Within r²SCAN with a full core hole, an O atom (neighbours Zn at 1.89 Å (which has 4 O), Zn at 1.93 Å (4 O), Zn at 2.09 Å (4 O), In at 2.11 Å (5 O)) in indium zinc oxide (amorphous, 1 In per 3 Zn) (no defects, quench #6, broadening = 1 eV, energy calibrated to expt. ZnO peak) (remark: such values missed their lab check; a learned potential made the glass) is found to have an onset of the O K-edge absorption (where the cross-section reaches 0.25 Mb) of 531.94 eV, a centroid of the O K-edge absorption (over 528 to 548 eV) of 538.96 eV, a peak energy of the O K-edge absorption (1st of 3 peaks) of 534.0 eV, a peak energy of the O K-edge absorption (2nd of 3 peaks) of 538.9 eV and a peak energy of the O K-edge absorption (3rd of 3 peaks) of 543.2 eV.
Within r²SCAN with half a core hole, an O atom (neighbours Ga at 1.91 Å (which has 4 O), Zn at 2.03 Å (4 O), In at 2.11 Å (4 O), In at 2.22 Å (5 O); 2.43 Å from the defect) at an O vacancy (charge +2; the missing O was bonded to 2 In, 1 Ga and 1 Zn; nearest metals In at 2.0 Å, Zn at 2.3 Å, Ga at 2.3 Å, In at 2.7 Å and In at 3.4 Å) in amorphous phase of In-Ga-Zn-O with 4:2:3 cation stoichiometry (smeared by 1 eV, energy axis anchored to the peak position measured for ZnO) (remark: such values missed their lab check; a learned potential made the glass; the structure isn't a minimum in HSE06) is found to have an onset of the O K-edge absorption (where the cross-section reaches 0.25 Mb) of 532.01 eV, a centroid of the O K-edge absorption (over 528 to 548 eV) of 538.86 eV, a peak energy of the O K-edge absorption (1st of 2 peaks) of 537.4 eV and a peak energy of the O K-edge absorption (2nd of 2 peaks) of 542.4 eV.
An O atom (neighbours Ga at 1.83 Å (which has 4 O), Ga at 1.87 Å (5 O), Zn at 1.98 Å (4 O)) in gallium zinc oxide (amorphous, 2 Ga per 1 Zn) (no defects, quench #3, broadening = 1 eV, energy calibrated to expt. ZnO peak) was studied in r²SCAN with a full core hole (remark: such values missed their lab check; a learned potential made the glass), where its onset of the O K-edge absorption (where the cross-section reaches 0.25 Mb) equals 532.71 eV, its centroid of the O K-edge absorption (over 528 to 548 eV) equals 538.78 eV, its peak energy of the O K-edge absorption (1st of 2 peaks) equals 534.4 eV and its peak energy of the O K-edge absorption (2nd of 2 peaks) equals 538.2 eV.
Within r²SCAN with a full core hole, an O atom (neighbours Ga at 1.89 Å (which has 4 O), In at 2.25 Å (6 O), In at 2.26 Å (6 O), In at 2.36 Å (6 O)) in indium gallium oxide (amorphous, 2 In per 1 Ga) (no defects, quench #8, broadening = 1 eV, energy calibrated to expt. ZnO peak) (remark: such values missed their lab check; a learned potential made the glass) is found to have an onset of the O K-edge absorption (where the cross-section reaches 0.25 Mb) of 532.24 eV, a centroid of the O K-edge absorption (over 528 to 548 eV) of 537.83 eV, a peak energy of the O K-edge absorption (1st of 3 peaks) of 533.9 eV, a peak energy of the O K-edge absorption (2nd of 3 peaks) of 536.6 eV and a peak energy of the O K-edge absorption (3rd of 3 peaks) of 538.2 eV.
Within LAK with a full core hole on r²SCAN geometries, an O atom (neighbours Ga at 1.93 Å (which has 6 O), Ga at 1.98 Å (5 O), In at 2.24 Å (6 O), In at 2.27 Å (6 O)) in amorphous In-Ga oxide (In:Ga = 3:1) (defect-free, quenched sample 8, 1 eV broadening, energy scale calibrated to ZnO's measured peak) (remark: such values missed their lab check; a learned potential made the glass) is found to have an onset of the O K-edge absorption (where the cross-section reaches 0.25 Mb) of 532.48 eV, a centroid of the O K-edge absorption (over 528 to 548 eV) of 538.91 eV, a peak energy of the O K-edge absorption (1st of 3 peaks) of 534.4 eV, a peak energy of the O K-edge absorption (2nd of 3 peaks) of 539.3 eV and a peak energy of the O K-edge absorption (3rd of 3 peaks) of 541.1 eV.
Within r²SCAN with a full core hole, an O atom (neighbours In at 2.12 Å (which has 5 O), In at 2.12 Å (6 O), Ga at 2.13 Å (5 O), In at 2.20 Å (6 O)) in amorphous In-Ga oxide (In:Ga = 1:2) (defect-free, quenched sample 5, 1 eV broadening, energy scale calibrated to ZnO's measured peak) (remark: such values missed their lab check; a learned potential made the glass) is found to have an onset of the O K-edge absorption (where the cross-section reaches 0.25 Mb) of 531.61 eV, a centroid of the O K-edge absorption (over 528 to 548 eV) of 538.55 eV, a peak energy of the O K-edge absorption (1st of 4 peaks) of 533.0 eV, a peak energy of the O K-edge absorption (2nd of 4 peaks) of 535.8 eV, a peak energy of the O K-edge absorption (3rd of 4 peaks) of 537.8 eV and a peak energy of the O K-edge absorption (4th of 4 peaks) of 540.5 eV.
Within r²SCAN with half a core hole, an O atom (neighbours Zn at 1.91 Å (which has 4 O), Ga at 1.91 Å (4 O), Zn at 1.96 Å (4 O), In at 2.26 Å (6 O); 2.78 Å from the defect) at an O vacancy (charge 0; the missing O was bonded to 2 In and 1 Zn; nearest metals In at 2.0 Å, Zn at 2.3 Å, In at 2.6 Å, Zn at 2.6 Å and In at 3.0 Å) in amorphous phase of In-Ga-Zn-O with 2:1:3 cation stoichiometry (smeared by 1 eV, energy axis anchored to the peak position measured for ZnO) (remark: such values missed their lab check; a learned potential made the glass; it may ionize in a larger cell) is found to have an onset of the O K-edge absorption (where the cross-section reaches 0.25 Mb) of 532.02 eV, a centroid of the O K-edge absorption (over 528 to 548 eV) of 539.07 eV, a peak energy of the O K-edge absorption (1st of 4 peaks) of 535.0 eV, a peak energy of the O K-edge absorption (2nd of 4 peaks) of 537.3 eV, a peak energy of the O K-edge absorption (3rd of 4 peaks) of 539.1 eV and a peak energy of the O K-edge absorption (4th of 4 peaks) of 545.2 eV.
A random O atom in amorphous InGaZnO₄ with a low mass density of 5.24 g cm⁻³ (free of defects) was studied in r²SCAN with half a core hole (remark: such values missed their lab check; a learned potential made the glass), where its onset of the O K-edge absorption (where the cross-section reaches 0.25 Mb, with 1 eV broadening, calibrated to ZnO's measured peak, mean over 64 sites) equals 532.12 eV, its onset of the O K-edge absorption (where the cross-section reaches 0.25 Mb, with 1 eV broadening, calibrated to ZnO's measured peak, lowest of 64 sites) equals 531.25 eV, its onset of the O K-edge absorption (where the cross-section reaches 0.25 Mb, with 1 eV broadening, calibrated to ZnO's measured peak, highest of 64 sites) equals 533.30 eV, its scatter (1σ) of the onset of the O K-edge absorption (over 64 sites) equals 0.58 eV, its onset of the O K-edge absorption (where the cross-section reaches 0.25 Mb, with 1 eV broadening, calibrated to ZnO's measured peak, mean over the 6 sites where it's bonded to 2 Ga and 1 Zn) equals 532.95 eV and its onset of the O K-edge absorption (where the cross-section reaches 0.25 Mb, with 1 eV broadening, calibrated to ZnO's measured peak, mean over the 3 sites where it's bonded to 3 Ga) equals 533.16 eV.
An O atom (neighbours Zn at 2.02 Å (which has 3 O), Zn at 2.05 Å (4 O), Zn at 2.08 Å (4 O), Zn at 2.11 Å (4 O), Zn at 2.17 Å (4 O); 2.75 Å from the defect) at an O vacancy (charge 0; the missing O was bonded to 4 Zn; nearest metals Zn at 1.7 Å, Zn at 1.8 Å, Zn at 1.9 Å, Zn at 2.1 Å and Zn at 3.2 Å) in amorphous In-Zn oxide (In:Zn = 1:5) (1 eV broadening, energy scale calibrated to ZnO's measured peak) was studied in r²SCAN with half a core hole (remark: such values missed their lab check; a learned potential made the glass; it may ionize in a larger cell), where its onset of the O K-edge absorption (where the cross-section reaches 0.25 Mb) equals 531.66 eV, its centroid of the O K-edge absorption (over 528 to 548 eV) equals 538.36 eV, its peak energy of the O K-edge absorption (1st of 3 peaks) equals 535.6 eV, its peak energy of the O K-edge absorption (2nd of 3 peaks) equals 536.8 eV and its peak energy of the O K-edge absorption (3rd of 3 peaks) equals 544.5 eV.
A hydroxyl's O at interstitial H (charge +1) in amorphous phase of In-Ga-Zn-O with 1:2:1 cation stoichiometry was studied in LAK with a full core hole on r²SCAN geometries (remark: such values missed their lab check; a learned potential made the glass; some sites include a lasting rearrangement of the glass), where its onset of the O K-edge absorption (where the cross-section reaches 0.25 Mb, with 1 eV broadening, calibrated to ZnO's measured peak, mean over the 3 sites where it's bonded to 2 In and 1 Zn) equals 533.52 eV, its onset of the O K-edge absorption (where the cross-section reaches 0.25 Mb, with 1 eV broadening, calibrated to ZnO's measured peak, mean over the 5 sites where it's bonded to 1 In and 1 Ga) equals 533.76 eV, its onset of the O K-edge absorption (where the cross-section reaches 0.25 Mb, with 1 eV broadening, calibrated to ZnO's measured peak, mean over the 3 sites where it's bonded to 1 In, 1 Ga and 1 Zn) equals 533.97 eV, its centroid of the O K-edge absorption (over 528 to 548 eV, with 1 eV broadening, calibrated to ZnO's measured peak, mean over 32 sites) equals 539.44 eV, its centroid of the O K-edge absorption (over 528 to 548 eV, with 1 eV broadening, calibrated to ZnO's measured peak, lowest of 32 sites) equals 538.95 eV and its centroid of the O K-edge absorption (over 528 to 548 eV, with 1 eV broadening, calibrated to ZnO's measured peak, highest of 32 sites) equals 540.03 eV.
Within LAK with a full core hole on r²SCAN geometries, the mean spectrum of 8 random O atoms in amorphous phase of In-Ga-Zn-O with 1:3:6 cation stoichiometry (no defects, quench #6, broadening = 1 eV, energy calibrated to expt. ZnO peak) (remark: such values missed their lab check; a learned potential made the glass) is found to have an onset of the O K-edge absorption (where the cross-section reaches 0.25 Mb) of 532.23 eV, a centroid of the O K-edge absorption (over 528 to 548 eV) of 538.52 eV and a peak energy of the O K-edge absorption (the only peak) of 534.6 eV.
An O atom (neighbours Ga at 1.85 Å (which has 4 O), Ga at 1.97 Å (5 O), In at 2.07 Å (4 O)) in amorphous In-Ga oxide (In:Ga = 1:5) (defect-free, quenched sample 7, 1 eV broadening, energy scale calibrated to ZnO's measured peak) was studied in r²SCAN with a full core hole (remark: such values missed their lab check; a learned potential made the glass), where its onset of the O K-edge absorption (where the cross-section reaches 0.25 Mb) equals 531.73 eV, its centroid of the O K-edge absorption (over 528 to 548 eV) equals 538.58 eV, its peak energy of the O K-edge absorption (1st of 2 peaks) equals 534.7 eV and its peak energy of the O K-edge absorption (2nd of 2 peaks) equals 539.0 eV.
An O atom (neighbours Ga at 1.84 Å (which has 4 O), Zn at 2.05 Å (4 O), Zn at 2.05 Å (4 O), Zn at 2.09 Å (4 O)) in gallium zinc oxide (amorphous, 1 Ga per 2 Zn) (no defects, quench #5, broadening = 1 eV, energy calibrated to expt. ZnO peak) was studied in r²SCAN with half a core hole (remark: such values missed their lab check; a learned potential made the glass), where its onset of the O K-edge absorption (where the cross-section reaches 0.25 Mb) equals 532.47 eV, its centroid of the O K-edge absorption (over 528 to 548 eV) equals 538.80 eV and its peak energy of the O K-edge absorption (the only peak) equals 536.3 eV.
The O atom (of those within 4 Å) whose 1s level changes most at an O vacancy (charge 0) in amorphous phase of In-Ga-Zn-O with 1:3:2 cation stoichiometry was studied in r²SCAN with a full core hole (remark: such values missed their lab check; a learned potential made the glass; some sites include a lasting rearrangement of the glass), where its onset of the O K-edge absorption (where the cross-section reaches 0.25 Mb, with 1 eV broadening, calibrated to ZnO's measured peak, mean over 32 sites) equals 532.27 eV, its onset of the O K-edge absorption (where the cross-section reaches 0.25 Mb, with 1 eV broadening, calibrated to ZnO's measured peak, lowest of 32 sites) equals 531.50 eV, its onset of the O K-edge absorption (where the cross-section reaches 0.25 Mb, with 1 eV broadening, calibrated to ZnO's measured peak, highest of 32 sites) equals 532.98 eV, its scatter (1σ) of the onset of the O K-edge absorption (over 32 sites) equals 0.37 eV, its onset of the O K-edge absorption (where the cross-section reaches 0.25 Mb, with 1 eV broadening, calibrated to ZnO's measured peak, mean over the 10 sites where it's bonded to 2 Ga and 1 Zn) equals 532.37 eV and its onset of the O K-edge absorption (where the cross-section reaches 0.25 Mb, with 1 eV broadening, calibrated to ZnO's measured peak, mean over the 5 sites where it's bonded to 1 Ga and 3 Zn) equals 532.12 eV.
The O atom (of those within 4 Å) whose 1s level changes most at an O vacancy (charge +2) in Ga₂O₃ in the amorphous state was studied in LAK with a full core hole on r²SCAN geometries (remark: such values missed their lab check; a learned potential made the glass; some sites aren't minima in HSE06; some sites include a lasting rearrangement of the glass), where its onset of the O K-edge absorption (where the cross-section reaches 0.25 Mb, with 1 eV broadening, calibrated to ZnO's measured peak, mean over 39 sites) equals 532.53 eV, its onset of the O K-edge absorption (where the cross-section reaches 0.25 Mb, with 1 eV broadening, calibrated to ZnO's measured peak, lowest of 39 sites) equals 530.34 eV, its onset of the O K-edge absorption (where the cross-section reaches 0.25 Mb, with 1 eV broadening, calibrated to ZnO's measured peak, highest of 39 sites) equals 533.39 eV, its scatter (1σ) of the onset of the O K-edge absorption (over 39 sites) equals 0.56 eV, its onset of the O K-edge absorption (where the cross-section reaches 0.25 Mb, with 1 eV broadening, calibrated to ZnO's measured peak, mean over the 34 sites where it's bonded to 3 Ga) equals 532.65 eV and its onset of the O K-edge absorption (where the cross-section reaches 0.25 Mb, with 1 eV broadening, calibrated to ZnO's measured peak, mean over the 3 sites where it's bonded to 4 Ga) equals 532.25 eV.
An O atom (neighbours Ga at 1.83 Å (which has 4 O), Zn at 1.92 Å (4 O), Zn at 2.03 Å (4 O), Zn at 2.14 Å (3 O); 2.46 Å from the defect) at an O vacancy (charge 0; the missing O was bonded to 1 Ga and 2 Zn; nearest metals Zn at 1.6 Å, Zn at 1.6 Å, Ga at 2.4 Å, Zn at 2.7 Å and Zn at 2.8 Å) in gallium zinc oxide (amorphous, 1 Ga per 5 Zn) (smeared by 1 eV, energy axis anchored to the peak position measured for ZnO) was studied in LAK with a full core hole on r²SCAN geometries (remark: such values missed their lab check; a learned potential made the glass), where its onset of the O K-edge absorption (where the cross-section reaches 0.25 Mb) equals 532.28 eV, its centroid of the O K-edge absorption (over 528 to 548 eV) equals 538.64 eV and its peak energy of the O K-edge absorption (the only peak) equals 535.5 eV.
Within r²SCAN with half a core hole, an O atom (neighbours Ga at 1.84 Å (which has 4 O), Ga at 1.96 Å (5 O), In at 2.11 Å (5 O)) in amorphous phase of In-Ga-Zn-O with 1:4:1 cation stoichiometry (no defects, quench #3, broadening = 1 eV, energy calibrated to expt. ZnO peak) (remark: such values missed their lab check; a learned potential made the glass) is found to have an onset of the O K-edge absorption (where the cross-section reaches 0.25 Mb) of 532.24 eV, a centroid of the O K-edge absorption (over 528 to 548 eV) of 539.09 eV, a peak energy of the O K-edge absorption (1st of 2 peaks) of 534.3 eV and a peak energy of the O K-edge absorption (2nd of 2 peaks) of 538.8 eV.
Within LAK with a full core hole on r²SCAN geometries, an O atom (neighbours Zn at 1.99 Å (which has 4 O), In at 2.14 Å (6 O), In at 2.17 Å (6 O), In at 2.17 Å (5 O)) in indium zinc oxide (amorphous, 1 In per 2 Zn) (no defects, quench #1, broadening = 1 eV, energy calibrated to expt. ZnO peak) (remark: such values missed their lab check; a learned potential made the glass) is found to have an onset of the O K-edge absorption (where the cross-section reaches 0.25 Mb) of 531.79 eV, a centroid of the O K-edge absorption (over 528 to 548 eV) of 538.48 eV, a peak energy of the O K-edge absorption (1st of 2 peaks) of 534.5 eV and a peak energy of the O K-edge absorption (2nd of 2 peaks) of 538.6 eV.
Within r²SCAN with a full core hole, an O atom (neighbours In at 2.09 Å (which has 6 O), In at 2.16 Å (5 O), In at 2.19 Å (5 O), In at 2.26 Å (6 O)) in In₂O₃ in the amorphous state (no defects, quench #7, broadening = 1 eV, energy calibrated to expt. ZnO peak) (remark: such values missed their lab check; a learned potential made the glass) is found to have an onset of the O K-edge absorption (where the cross-section reaches 0.25 Mb) of 531.68 eV, a centroid of the O K-edge absorption (over 528 to 548 eV) of 538.49 eV, a peak energy of the O K-edge absorption (1st of 2 peaks) of 533.4 eV and a peak energy of the O K-edge absorption (2nd of 2 peaks) of 537.8 eV.
Within LAK with a full core hole on r²SCAN geometries, an O atom (neighbours Zn at 1.97 Å (which has 4 O), Zn at 1.99 Å (4 O), In at 2.07 Å (5 O), In at 2.20 Å (6 O)) in amorphous phase of In-Ga-Zn-O with 5:1:3 cation stoichiometry (no defects, quench #6, broadening = 1 eV, energy calibrated to expt. ZnO peak) (remark: such values missed their lab check; a learned potential made the glass) is found to have an onset of the O K-edge absorption (where the cross-section reaches 0.25 Mb) of 532.04 eV, a centroid of the O K-edge absorption (over 528 to 548 eV) of 538.36 eV, a peak energy of the O K-edge absorption (1st of 2 peaks) of 535.3 eV and a peak energy of the O K-edge absorption (2nd of 2 peaks) of 537.7 eV.
An O atom (neighbours Ga at 1.82 Å (which has 4 O), Ga at 1.84 Å (4 O), Zn at 1.99 Å (4 O)) in gallium zinc oxide (amorphous, 5 Ga per 1 Zn) (no defects, quench #5, broadening = 1 eV, energy calibrated to expt. ZnO peak) was studied in r²SCAN with a full core hole (remark: such values missed their lab check; a learned potential made the glass), where its onset of the O K-edge absorption (where the cross-section reaches 0.25 Mb) equals 532.93 eV, its centroid of the O K-edge absorption (over 528 to 548 eV) equals 538.78 eV, its peak energy of the O K-edge absorption (1st of 3 peaks) equals 536.9 eV, its peak energy of the O K-edge absorption (2nd of 3 peaks) equals 541.7 eV and its peak energy of the O K-edge absorption (3rd of 3 peaks) equals 545.0 eV.
Within r²SCAN with half a core hole, an O atom (neighbours Ga at 1.86 Å (which has 5 O), Zn at 2.01 Å (4 O), In at 2.08 Å (5 O)) in amorphous phase of In-Ga-Zn-O with 2:1:2 cation stoichiometry (no defects, quench #5, broadening = 1 eV, energy calibrated to expt. ZnO peak) (remark: such values missed their lab check; a learned potential made the glass) is found to have an onset of the O K-edge absorption (where the cross-section reaches 0.25 Mb) of 531.62 eV, a centroid of the O K-edge absorption (over 528 to 548 eV) of 538.64 eV, a peak energy of the O K-edge absorption (1st of 3 peaks) of 534.8 eV, a peak energy of the O K-edge absorption (2nd of 3 peaks) of 536.2 eV and a peak energy of the O K-edge absorption (3rd of 3 peaks) of 542.8 eV.
Within r²SCAN with a full core hole, a hydroxyl's O at interstitial H (charge +1) in amorphous phase of In-Ga-Zn-O with 2:1:1 cation stoichiometry (remark: such values missed their lab check; a learned potential made the glass; some sites aren't minima in HSE06; some sites include a lasting rearrangement of the glass) is found to have an onset of the O K-edge absorption (where the cross-section reaches 0.25 Mb, with 1 eV broadening, calibrated to ZnO's measured peak, mean over the 4 sites where it's bonded to 1 In, 1 Ga and 1 Zn) of 533.68 eV, an onset of the O K-edge absorption (where the cross-section reaches 0.25 Mb, with 1 eV broadening, calibrated to ZnO's measured peak, mean over the 3 sites where it's bonded to 1 In and 2 Zn) of 533.70 eV, a centroid of the O K-edge absorption (over 528 to 548 eV, with 1 eV broadening, calibrated to ZnO's measured peak, mean over 33 sites) of 539.36 eV, a centroid of the O K-edge absorption (over 528 to 548 eV, with 1 eV broadening, calibrated to ZnO's measured peak, lowest of 33 sites) of 538.77 eV, a centroid of the O K-edge absorption (over 528 to 548 eV, with 1 eV broadening, calibrated to ZnO's measured peak, highest of 33 sites) of 540.12 eV and a scatter (1σ) of the centroid of the O K-edge absorption (over 33 sites) of 0.31 eV.
Within r²SCAN with half a core hole, an O atom (of a hydroxyl; neighbours Zn at 1.90 Å (which has 4 O), Zn at 2.06 Å (4 O), In at 2.32 Å (6 O); H at 1.008 Å; 1.01 Å from the defect) at interstitial H (charge +1; as a hydroxyl; nearest metals Zn at 2.4 Å, Zn at 2.6 Å, Zn at 2.8 Å, Ga at 2.9 Å and In at 3.0 Å) in amorphous In-Ga-Zn oxide (In:Ga:Zn = 1:1:2) (1 eV broadening, energy scale calibrated to ZnO's measured peak) (remark: such values missed their lab check; a learned potential made the glass; includes a lasting rearrangement of the glass) is found to have an onset of the O K-edge absorption (where the cross-section reaches 0.25 Mb) of 533.85 eV, a centroid of the O K-edge absorption (over 528 to 548 eV) of 540.27 eV, a peak energy of the O K-edge absorption (1st of 5 peaks) of 535.3 eV, a peak energy of the O K-edge absorption (2nd of 5 peaks) of 538.0 eV, a peak energy of the O K-edge absorption (3rd of 5 peaks) of 540.2 eV and a peak energy of the O K-edge absorption (4th of 5 peaks) of 541.7 eV.